DFT results

Q: What does WC give for the (111) Mg₂C surface (space group Fm3̄m, No. 225) (9.4 Å film)?
A: The ionization energy is 3.00 eV.

Q: What does HSE12 give for the (100) Fr₂NbSeBr₅ surface (space group I4mm, No. 107) (11.3 Å film)?
A: The ionization energy is 6.95 eV.

Q: What does HSE give for the (112̄0) NaAcTe₂ surface (space group R3̄m, No. 166) (9.4 Å film)?
A: The ionization energy is 4.96 eV.

Q: What does N12 give for an atomically thin sheet of Sc₂Bi₂Sb₂Te₉ (space group Cm, No. 8) (1 layer)?
A: The ionization energy is 4.84 eV.

Task: estimate the MS1 result for the (110) Mg₂STe surface (space group I4̄2d, No. 122) (6.4 Å film).
Answer: ionization energy 5.80 eV

Task: estimate the MS1 result for the (110) Ca₄ZnO₅ surface (space group I4, No. 79) (10.4 Å film).
Answer: ionization energy 3.49 eV

Task: estimate the SG4 result for the (001) surface of CdSnGe2O6 (space group C2/c) (10.5 Å film).
Answer: ionization energy 5.48 eV

Task: estimate the HSE result for the (010) Cd₃O₂S surface (space group Cc, No. 9) (5.7 Å film).
Answer: ionization energy 6.71 eV

Q: What does HISS give for the (100) perovskite NaCoF₃ surface (11.2 Å film) (remark: not the ground state)?
A: The ionization energy is 7.90 eV.

In experiments on CdTe (F-43m), the ionisation energy is 5.7 eV.
Q: What does sX-LDA give for the (100) surface of CdTe (space group Pnma) (14.1 Å film)?
A: The ionization energy is 6.23 eV.

Task: estimate the HISS result for a sheet of InAlS3 (space group Cmc21) (2 layers).
Answer: ionization energy 8.00 eV

Q: What does GGA-PBEsol give for the (010) surface of BaMgO2 (space group Pnma) (8.7 Å film)?
A: The ionization energy is 3.73 eV.